Simulation summary

PBEsol ΔSCF on r²SCAN+rVV10 geometries run on clean Mo(110) surface, C atom (bonded to H and 2 C, and to 2 Mo of the surface; C-C 1.52 Å, C-surface Mo 2.36 to 2.41 Å) of intact adsorbed CoCp2, adsorption density 0.89 nm⁻² (remark: its lab check passed, but had no case like this; partly dissociated, with a bond stretched by over 18%) finished: binding energy of the C 1s photoemission line (zero at the Fermi level, calibrated using one measured line) = 284.59 eV
HSE06 ΔSCF on r²SCAN+rVV10 geometries run on a-InGaZnO4 with OH coverage of 6.9 nm⁻², C atom (in C8H23N2Si; bonded to 2 H, N and C; one of 4 alike) of reacted SiH2(NEt2)2 (turned into C8H23N2Si (with H from the slab, on Ga and O)), adsorption density 0.43 nm⁻² (remark: its lab check passed, but had no case like this; one small patch, and a learned potential made the glass; the surface is metastable, as it has a lower form; other products may be lower) finished: binding energy Eb of the carbon 1s level with respect to the vacuum level of the surface without adsorbates (calibrated to one measured line) = 290.83 eV
r²SCAN ΔSCF on r²SCAN+rVV10 geometries run on pristine (001) facet of m-HfO2, C atom (in CHO2; bonded to H and 2 O) of reacted HCOOH (split into CHO2 (on Hf) and H (on O)), adsorption density 0.95 nm⁻² (remark: its lab check passed, but had no case like this; the surface is metastable, as it has a lower form; other products may be lower; less sure, as electrons probably drifted into a level that the hole pulls down) finished: binding energy Eb of the carbon 1s level with respect to the vacuum level of the surface without adsorbates (calibrated to one measured line) = 294.84 eV
r²SCAN ΔSCF on r²SCAN+rVV10 geometries run on Cl-terminated Si0.5Ge0.5(100)-(2×1) (one Cl per dimer atom), C atom (in CH3AlCl; bonded to 3 H and Al) of reacted AlMe2Cl (split into CH3AlCl2 (with Cl from the slab, on Cl) and CH3 (on Si)), adsorption density 0.82 nm⁻² (remark: its lab check passed, but had no case like this; one random arrangement of the alloy; other products may be lower) finished: binding energy Eb of the carbon 1s level with respect to the vacuum level of the surface without adsorbates (calibrated to one measured line) = 288.65 eV
r²SCAN ΔSCF on r²SCAN+rVV10 geometries run on hydroxylated m-ZrO2(-111) at a bridging OH coverage of 4.5 nm⁻², C atom (bonded to 3 H and Si; one of 3 alike) of intact adsorbed SiMe3(OEt), adsorption density 0.75 nm⁻² (remark: its lab check passed, but had no case like this; a bond of the surface opens) finished: binding energy Eb of the carbon 1s level with respect to the vacuum level of the surface without adsorbates (calibrated to one measured line) = 289.53 eV
r²SCAN ΔSCF on r²SCAN+rVV10 geometries run on clean Cu(111) surface, C atom (in a molecule with no bond to the surface; bonded to H and 2 C; one of 2 alike) of intact adsorbed pyrrole, adsorption density 1.14 nm⁻² (remark: its lab check passed, but had no case like this; a charge-transfer final state, so the main line may lie higher) finished: binding energy of the C 1s photoemission line (zero at the Fermi level, calibrated using one measured line) = 284.60 eV
r²SCAN ΔSCF on r²SCAN+rVV10 geometries run on bare 4H-polytype SiC(11-20), surface C atom (bonded to 3 Si, and to Hf of the adsorbate; level with the adsorbate-free surface's top heavy atom) beside intact adsorbed HfCl4, adsorption density 0.93 nm⁻² (remark: its lab check passed, but had no case like this) finished: binding energy Eb of the carbon 1s level with respect to the vacuum level of the surface without adsorbates (calibrated to one measured line) = 288.18 eV, XPS chemical shift of C 1s from the substrate component = 0.37 eV, initial-state term of ΔEB(C 1s) relative to the substrate line = 0.39 eV, C 1s final-state shift vs. the substrate line = -0.02 eV
r²SCAN ΔSCF on r²SCAN+rVV10 geometries run on clean Pt(111) surface, C atom (in CH3; bonded to 3 H, and to Pt of the surface; one of 2 alike) of reacted GaMe3 (split into CH3Ga (on Pt) and 2 × CH3 (on Pt)), adsorption density 0.94 nm⁻² (remark: its lab check passed, but had no case like this; other products may be lower) finished: binding energy of the C 1s photoemission line (zero at the Fermi level, calibrated using one measured line) = 282.97 eV
PBEsol ΔSCF on r²SCAN+rVV10 geometries run on (101) surface of α-cristobalite SiO2 with a single-silanol density of 4.9 nm⁻², C atom (bonded to 3 H and C; one of 10 alike) of intact adsorbed bis(N,N'-diisopropylacetamidinato)magnesium, adsorption density 0.61 nm⁻² (remark: its lab check passed, but had no case like this; at best metastable, as a reacted form is lower) finished: binding energy Eb of the carbon 1s level with respect to the vacuum level of the surface without adsorbates (calibrated to one measured line) = 290.04 eV
r²SCAN ΔSCF on r²SCAN+rVV10 geometries run on Ru(0001) with 1 ML of H in fcc sites, C atom (bonded to 2 H and 2 C) of intact adsorbed (3-aminopropyl)triethoxysilane, adsorption density 0.63 nm⁻² (remark: its lab check passed, but had no case like this; at best metastable, as a reacted form is lower; the hole is probably overscreened in this small cell) finished: binding energy of the C 1s photoemission line (zero at the Fermi level, calibrated using one measured line) = 285.25 eV
r²SCAN ΔSCF on r²SCAN+rVV10 geometries run on hydroxylated α-Al2O3(0001) slab carrying 15.3 bridging OH groups per square nanometer of surface, C atom (bonded to 3 H and O; one of 4 alike) of intact adsorbed Ti(OMe)4, adsorption density 0.73 nm⁻² (remark: its lab check passed, but had no case like this) finished: binding energy Eb of the carbon 1s level with respect to the vacuum level of the surface without adsorbates (calibrated to one measured line) = 291.05 eV
r²SCAN ΔSCF on r²SCAN+rVV10 geometries run on clean Al(111) surface, C atom (in C2H6Ga; bonded to 3 H and Ga; one of 2 alike) of the adsorbed product of the step GaMe3 → GaMe2* + Me*, adsorption density 0.91 nm⁻² (remark: its lab check passed, but had no case like this; the product may have lower forms) finished: binding energy of the C 1s photoemission line (zero at the Fermi level, calibrated using one measured line) = 283.43 eV
r²SCAN ΔSCF on HSE06 geometries run on SiO2 on Si(001), added C atom (bonded to 1 H at 1.11 Å and 3 Si at 1.95 to 1.96 Å; 4.0 Å into the Si from the interface) at C on Si's site with added H (charge 0; spin moment 1 μB; 3.7 Å into the Si from the interface) in a stack (remark: atoms' shifts narrowly missed their lab check; one small model of the interface; the mean of any spin-split line) finished: C 1s peak position in binding energy (zero at the Si VBM, one-point experimental calibration) = 283.48 eV
HSE06 ΔSCF on r²SCAN+rVV10 geometries run on clean Cu2O(111) surface, C atom (in C4H10Ga; bonded to 2 H, C and Ga; one of 2 alike) of reacted GaEt3 (split into C4H10Ga (on O) and C2H5CuO (with CuO from the slab, with no bond to the surface)), adsorption density 0.81 nm⁻² (remark: its lab check passed, but had no case like this; another termination may be more stable; the surface is metastable, as it has a lower form; includes a rearrangement of the slab; other products may be lower) finished: binding energy Eb of the carbon 1s level with respect to the vacuum level of the surface without adsorbates (calibrated to one measured line) = 288.84 eV
PBEsol ΔSCF on r²SCAN+rVV10 geometries run on amorphous Si3N4 (NH2: 4.3 nm⁻², NH: 4.3 nm⁻²), C atom (in a molecule with no bond to the surface; bonded to 3 H and N; one of 4 alike) of intact adsorbed SiMe2(NMe2)2, adsorption density 0.86 nm⁻² (remark: its lab check passed, but had no case like this; one small patch, and a learned potential made the glass; the surface is metastable, as it has a lower form) finished: binding energy Eb of the carbon 1s level with respect to the vacuum level of the surface without adsorbates (calibrated to one measured line) = 289.97 eV
r²SCAN ΔSCF on r²SCAN+rVV10 geometries run on hydroxylated bixbyite In2O3(111), with 3.4 bridging OH per nm², C atom (in CH3O; bonded to 3 H and O) of the adsorbed product of the step OH* + MeOH → OMe* + H2O, coverage 0.56 per nm² (remark: the product may have lower forms) finished: binding energy Eb of the carbon 1s level with respect to the vacuum level of the surface without adsorbates (calibrated to one measured line) = 290.44 eV
PBEsol ΔSCF on r²SCAN+rVV10 geometries run on bare Co(0001), C atom (bonded to 2 H, C and Ga; C-C 1.53 Å, C-Ga 2.05 Å; one of 2 alike) of intact adsorbed GaEt3, coverage 1.19 per nm² (remark: its lab check passed, but had no case like this; at best metastable, as a reacted form is lower) finished: binding energy of the C 1s photoemission line (zero at the Fermi level, calibrated using one measured line) = 283.27 eV
PBEsol ΔSCF on r²SCAN+rVV10 geometries run on AlN(0001), with three F for every four top Al atoms, C atom (bonded to 3 H and Al) of intact adsorbed AlMe3, coverage 1.00 per nm² (remark: its lab check passed, but had no case like this; the slab has an unscreened polarization field; the slab's own field lowers the top's lines by roughly 0.55 eV against the substrate's; a bond of the surface opens) finished: binding energy Eb of the carbon 1s level with respect to the vacuum level of the surface without adsorbates (calibrated to one measured line) = 289.37 eV
r²SCAN ΔSCF on r²SCAN+rVV10 geometries run on clean W(110) surface, C atom (in C5H5Co; bonded to H, 2 C and Co; one of 5 alike) of the adsorbed product of the step CoCp2 → Co(C5H5)* + C5H5*, adsorption density 0.88 nm⁻² (remark: its lab check passed, but had no case like this; the product may have lower forms) finished: binding energy of the C 1s photoemission line (zero at the Fermi level, calibrated using one measured line) = 284.47 eV
PBEsol ΔSCF on r²SCAN+rVV10 geometries run on bare Ge(100), with buckled dimers (p(2×2)), C atom (in C5H5Mg; bonded to H, 2 C and Mg; one of 5 alike) of the adsorbed product of the step MgCp2 → Mg(C5H5)* + C5H5*, coverage 0.78 per nm² (remark: its lab check passed, but had no case like this; the product may have lower forms) finished: binding energy Eb of the carbon 1s level with respect to the vacuum level of the surface without adsorbates (calibrated to one measured line) = 289.02 eV
r²SCAN ΔSCF on r²SCAN+rVV10 geometries run on clean Pd(111) surface, C atom (in C2H5; bonded to 2 H and C, and to Pd of the surface; one of 2 alike) of reacted GaEt3 (split into C2H5Ga (on Pd) and 2 × C2H5 (on Pd)), adsorption density 0.95 nm⁻² (remark: its lab check passed, but had no case like this; other products may be lower) finished: binding energy of the C 1s photoemission line (zero at the Fermi level, calibrated using one measured line) = 283.17 eV
HSE06 ΔSCF on r²SCAN+rVV10 geometries run on pristine rutile SnO2(110), C atom (in C5HF6O2; bonded to O and 2 C; one of 2 alike) of reacted hexafluoroacetylacetone (enol) (split into C5HF6O2 (on Sn) and H (on O)), adsorption density 0.78 nm⁻² (remark: its lab check passed, but had no case like this; other products may be lower; less sure, as electrons probably drifted into a level that the hole pulls down) finished: binding energy Eb of the carbon 1s level with respect to the vacuum level of the surface without adsorbates (calibrated to one measured line) = 293.74 eV
r²SCAN ΔSCF on r²SCAN+rVV10 geometries run on bare RuAl(110), C atom (bonded to H and 2 C, and to Al of the surface) of intact adsorbed phenol, coverage 1.00 per nm² (remark: its lab check passed, but had no case like this) finished: binding energy of the C 1s photoemission line (zero at the Fermi level, calibrated using one measured line) = 284.29 eV
HSE06 ΔSCF on r²SCAN+rVV10 geometries run on hydroxylated (0001) surface of wurtzite ZnO with 5.6 bridging OH groups per nm², C atom (in C4H10AlO; bonded to 3 H and Al) of the adsorbed product of the step O-H* + AlMe2(OiPr) → O-AlMe(OiPr)* + CH4, adsorption density 0.92 nm⁻² (remark: its lab check passed, but had no case like this; the slab has an unscreened polarization field; the slab's own field lowers the top's lines by roughly 0.2 eV against the substrate's; the product may have lower forms) finished: binding energy Eb of the carbon 1s level with respect to the vacuum level of the surface without adsorbates (calibrated to one measured line) = 286.68 eV
HSE06 ΔSCF on r²SCAN+rVV10 geometries run on clean GaN(10-10) surface, C atom (in C5HF6O2; bonded to O and 2 C) of reacted hexafluoroacetylacetone (enol) (split into C5HF6O2 (on Ga and N) and H (on N)), adsorption density 1.01 nm⁻² (remark: its lab check passed, but had no case like this; other products may be lower) finished: binding energy Eb of the carbon 1s level with respect to the vacuum level of the surface without adsorbates (calibrated to one measured line) = 291.85 eV
PBEsol ΔSCF on r²SCAN+rVV10 geometries run on bare TiO2 anatase (101) surface, C atom (bonded to 3 H and Si; one of 3 alike) of intact adsorbed SiMe3Cl, adsorption density 0.86 nm⁻² (remark: its lab check passed, but had no case like this; at best metastable, as a reacted form is lower) finished: binding energy Eb of the carbon 1s level with respect to the vacuum level of the surface without adsorbates (calibrated to one measured line) = 290.07 eV
PBEsol ΔSCF on r²SCAN+rVV10 geometries run on clean Ir(111) surface, C atom (bonded to H, C and Co, and to Ir of the surface) of intact adsorbed dicobalt hexacarbonyl tert-butylacetylene, adsorption density 0.63 nm⁻² (remark: its lab check passed, but had no case like this; partly dissociated, with a bond stretched by over 18%; at best metastable, as a reacted form is lower) finished: binding energy of the C 1s photoemission line (zero at the Fermi level, calibrated using one measured line) = 283.65 eV
PBEsol ΔSCF on r²SCAN+rVV10 geometries run on dimerized Si(100) (2×1) fully covered by OH/H pairs, one per dimer, with the OH groups in line along one side of the row, C atom (in C12H31MoN4; bonded to 3 H and N; C-N 1.46 Å; one of 2 alike) of reacted Mo(NtBu)2(NMe2)2 (turned into C12H31MoN4 (with H from the slab, on O)), adsorption density 0.42 nm⁻² (remark: its lab check passed, but had no case like this; the surface is metastable, as it has a lower form; other products may be lower) finished: binding energy Eb of the carbon 1s level with respect to the vacuum level of the surface without adsorbates (calibrated to one measured line) = 289.50 eV
RPBE ΔSCF on r²SCAN+rVV10 geometries run on bare NiSi(010), in the setting Pnma, whose b is the shortest axis, C atom (bonded to 2 H, N and C; one of 2 alike) of intact adsorbed SiH3(NEt2), coverage 0.89 per nm² (remark: its lab check passed, but had no case like this; the thin slab distorts; the surface is metastable, as it has a lower form) finished: binding energy of the C 1s photoemission line (zero at the Fermi level, calibrated using one measured line) = 285.92 eV
r²SCAN ΔSCF on r²SCAN+rVV10 geometries run on hydroxylated hexagonal La2O3(0001), with 10.0 OH per nm², C atom (in C5H7O2; bonded to O and 2 C; one of 2 alike) of reacted acetylacetone (enol) (split into C5H7O2 (on La) and H (on O)), coverage 0.83 per nm² (remark: its lab check passed, but had no case like this; one of several forms of this termination; the surface is metastable, as it has a lower form; other products may be lower; a little less sure, as it converged slowly) finished: binding energy Eb of the carbon 1s level with respect to the vacuum level of the surface without adsorbates (calibrated to one measured line) = 290.90 eV